Simulation summary

Task: estimate the LAK on r2SCAN geometries result for a Zn atom (neighbours O at 1.90, 1.96, 1.98 and 2.05 Å; nearest metal Zn at 3.07 Å; 2.46 Å from the defect) at interstitial H (charge +1; as a hydroxyl; nearest metals Zn at 2.5 Å, Zn at 2.5 Å, In at 2.8 Å, Zn at 3.4 Å and In at 3.5 Å) in low-density a-InGaZnO₄ (ρ = 5.53 g/cm³) (remark: such values missed their lab check; a learned potential made the glass).
Answer: nuclear quadrupole coupling constant C_Q of ⁶⁷Zn -18.8 MHz and electric-field-gradient (EFG) asymmetry η 0.19